First-principles data

Zr2Se (zirconium selenide) in P6_3/mmc, hexagonal, +1% biaxial strain in the (11-20) plane / LDA / calculated E_gap 0.00 eV
WNi2 intermetallic in Cmcm, orthorhombic / mBEEF / calculated E_gap 0.00 eV